Calculated properties

## Tl2SeCl2Br4 (space group #87), neutral Br-on-Cl antisite, 36-atom supercell, referenced to the pure elements
OFR2 results
remark: doubtful: it includes the strain energy of another functional's geometry
ΔE_f: 0.2 eV

## CsKLiAlH6 (space group F-43m)
PBEsol results
calculated electronic band gap: 2.2 eV

## YbB2 (space group #191)
r2SCAN results
remark: doubtful: the average over energy may be far from the value at the Fermi level itself, and can even change the other way
near-Fermi-level density of states (DOS, window half-width ≈ 0.4 eV): 3.066 states/eV per atom

## TiV2Se6, Fe dopant on a vanadium site in a sheet, 1 out of 6
PBEsol results
electron work function: 5.1 eV